PBEsol+DMFT gives Mn$_{2}$Pt$_{6}$Ni (space group #69) (remark: not the ground state) a largest lasting moment of a d shell in the paramagnet of 3.696 μB and a largest instantaneous moment of a d shell of 3.843 μB.

PBEsol gives Al$_{3}$In$_{2}$NAs$_{3}$Sb (space group #8) a volume of 22.5 Å³/atom.